{"formula": "alpha-cristobalite SiO₂ (101) surface carrying 4.9 × 10¹⁴ single silanols/cm²", "case": "band of the Si-O stretch of OH bonded to Si (mixed with the motion of the slab's own bonds; one mode per cell) at the reacting site after the step O-HfBr3* + H2S → O-HfBr2(SH)* + HBr (earlier: HfBr4 binds at O-H and loses Br as HBr), 1.6 nm² cell", "xc": "HSE06-D3(BJ)", "remark": "the product may have lower forms", "average interatomic distance in the bonds that stretch [angstrom]": 1.610}
{"formula": "uncovered (110) face of tungsten", "case": "band of the Mo-Cl stretch of Cl bonded to Mo (one mode per cell) at the reacting site after the step MoO2Cl2 → MoO2Cl* + Cl*, 1.1 nm² cell", "xc": "r2SCAN+rVV10", "remark": "the product may have lower forms", "average interatomic distance in the bonds that stretch [angstrom]": 2.292, "Cartesian force constant of the bonded pair projected onto the bond axis [eV/Å²]": 11.7}